gaseous WOCl4(OH2)⁻, doublet, anion of: aquatetrachlorooxotungsten by ωB97X-D3(BJ) => net atomic charge of tungsten in the Hirshfeld scheme 0.46 e, Hirshfeld atomic charge of the terminal O on the W centre -0.31 e, lowest Hirshfeld (stockholder) charge at any one chlorine centre -0.31 e, most positive Hirshfeld charge on a single Cl atom -0.30 e, Hirshfeld charge on the aqua ligand 0.08 e, spin population (Hirshfeld) of the tungsten atom 0.82
iridium (Ir) in Fm-3m, No. 225, under uniaxial tension along [110], all other stress components relaxed by r2SCAN => deformation energy ΔE at 1% strain in tension 2.6 meV per atom, deformation energy ΔE at 2.5% strain in tension 15.4 meV per atom, deformation energy ΔE at 5% strain in tension 55.7 meV per atom, deformation energy ΔE at 7.5% strain in tension 111.9 meV per atom